Task: estimate the r2SCAN result for a random alloy of Ti0.5Hf0.5Si (Pnma).
Answer: E_form -0.8 eV/atom

Q: What does r²SCAN+rVV10 give for Ca7LaN3 (P3m1)?
A: The E_form is -0.8 eV/atom.

Q: What does r2SCAN give for a statistically disordered mixed crystal of Mn0.5Y0.5CoGe (Pnma)?
A: The E_form is -0.4 eV/atom.

Q: What does r²SCAN+U give for Sc2VO5 (P1)?
A: The E_form is -3.4 eV/atom.

Q: What does r2SCAN give for a statistically disordered mixed crystal of Si0.867Tc0.133C (F-43m)?
A: The E_form is -0.1 eV/atom.

Q: What does r²SCAN+rVV10 give for Cs2PuAs2O6 (C2/m)?
A: The E_form is -2.1 eV/atom.

Task: estimate the r2SCAN result for a statistically disordered mixed crystal of Y1.5Sc0.5O3 (Ia-3).
Answer: E_form -3.8 eV/atom

Q: What does r2SCAN give for 4H-SiC?
A: The E_form is -0.3 eV/atom.
As measured, it has a formation enthalpy of -66.6 kJ/mol (4H).

Task: estimate the r²SCAN+rVV10 result for Sr2Sn(Se4)(OH)6·6H2O (P-1).
Answer: E_form -1.3 eV/atom

Q: What does r²SCAN+rVV10 give for a statistically disordered mixed crystal of AgIn0.75Ga0.25Te2 (I-42d)?
A: The E_form is -0.3 eV/atom.

Task: estimate the r2SCAN result for Sr2GeO4 (Fddd).
Answer: E_form -2.7 eV/atom

Task: estimate the r2SCAN result for a statistically disordered mixed crystal of Cu2ZrIn0.25Al0.75 (Fm-3m).
Answer: E_form -0.4 eV/atom

Task: estimate the r2SCAN result for a statistically disordered mixed crystal of Si2.222Te0.778N4 (P1) (remark: The cell didn't keep the structure that is given, since its atoms moved up to 2.0 Å from their sites and the atoms of one kind of site moved 0.86 Å together, so its values are those of a distorted form).
Answer: E_form -0.5 eV/atom

Task: estimate the r²SCAN+rVV10 result for In3TeBr7 (Cm).
Answer: E_form -0.9 eV/atom

Q: What does r2SCAN give for Ba4Hf3O10 (I4/mmm)?
A: The E_form is -3.6 eV/atom.

Task: estimate the r²SCAN+rVV10 result for a statistically disordered mixed crystal of Pb0.233La0.767Te (Fm-3m) (remark: The cell didn't keep the structure that is given, since its atoms moved up to 1.5 Å from their sites, so its values are those of a distorted form).
Answer: E_form -1.5 eV/atom

Task: estimate the r²SCAN+rVV10 result for a statistically disordered mixed crystal of AlSb0.491P0.509 (F-43m).
Answer: E_form -0.4 eV/atom

Q: What does r2SCAN give for Sr3Lu2O6 (I4/mmm)?
A: The E_form is -3.3 eV/atom.

Task: estimate the r²SCAN+rVV10 result for La2BC (C2/m).
Answer: E_form -0.4 eV/atom

Task: estimate the r2SCAN result for Sc5SiSe5 (C2/m).
Answer: E_form -1.8 eV/atom

Task: estimate the r2SCAN result for a statistically disordered mixed crystal of B0.923Ga0.077N (F-43m).
Answer: E_form -1.2 eV/atom

Q: What does r2SCAN give for a statistically disordered mixed crystal of V0.75Mn0.25B2 (P6/mmm)?
A: The E_form is -0.6 eV/atom.

Q: What does r²SCAN+rVV10 give for a statistically disordered mixed crystal of PbSe0.486Po0.514 (Fm-3m)?
A: The E_form is -0.5 eV/atom.

Q: What does r2SCAN give for a statistically disordered mixed crystal of Ca2Ga0.5Al1.5O5 (Ima2)?
A: The E_form is -3.1 eV/atom.

Q: What does r2SCAN give for RuNbO4 (I41md)?
A: The E_form is -2.1 eV/atom.

Q: What does r2SCAN give for paramontroseite VO2?
A: The E_form is -2.6 eV/atom.
When VO2 (II) is measured, the formation enthalpy is -721 kJ/mol (298 K).

Task: estimate the r2SCAN result for a random alloy of RuAl0.5Ga0.5 (Pm-3m).
Answer: E_form -0.5 eV/atom

Task: estimate the r2SCAN result for a statistically disordered mixed crystal of Hf0.75Ti2.25Ni20B6 (Fm-3m).
Answer: E_form -0.4 eV/atom

Task: estimate the r²SCAN+U result for a statistically disordered mixed crystal of LaTi0.75Ga0.25O3 (Pnma).
Answer: E_form -3.4 eV/atom

Q: What does r2SCAN give for BaNb2O6 (C2221)?
A: The E_form is -3.1 eV/atom.

Q: What does r2SCAN give for SrAgP (P63/mmc)?
A: The E_form is -0.9 eV/atom.

Q: What does r²SCAN+rVV10 give for a statistically disordered mixed crystal of Cd0.75Fe0.25Se (P63mc)?
A: The E_form is -0.6 eV/atom.